Calculated properties

V₃Cu(010) surface (space group #65), 5.8 Å film
functional: PBEsol
average DOS within approximately ±0.2 eV of the Fermi level: 1.168 states/eV per atom

V₂IrC (space group #160)
functional: SevenNet-0 (machine-learned potential)
lowest zone-center optical phonon frequency (negative if imaginary): 71.71 1/cm

La₃TiAl₂O₉ (space group #65), neutral Al vacancy, 30-atom cell, from the pure elements
functional: r2SCAN
E_f: 6.20 eV

Y₅Te, slab model of the (110) surface, about 13 Å thick, with Lu for the outermost Y
functional: r2SCAN
average DOS within approximately ±0.2 eV of the Fermi level: 1.283 states/eV per atom

Ru₃CoNi₂Al₆ (space group #139), neutral Ni vacancy, 24-atom cell, from the pure elements
functional: HSE06
remark: doubtful: it includes the strain energy of another functional's geometry
E_f: 2.09 eV

Rb₄PtAs₂ (space group #166), P substitutional on As, 1 in 8
functional: PBEsol
energy of substitution: 0.05 eV

Zr₄Rh₄SbAs₃ (space group #215)
functional: PET-MAD-S 1.6 (machine-learned potential)
S-wave velocity of the polycrystalline material: 2.656 km s⁻¹
Debye temperature from elastic wave velocities: 330.3 K

InGaPSb (space group #8), neutral Ga vacancy (next to 3 P and 1 Sb), 36-atom cell
functional: HSE06
computed largest eigenvalue gap in the neighborhood of the Fermi level: 0.646 eV
computed energy gap between occupied and unoccupied states: 0.000 eV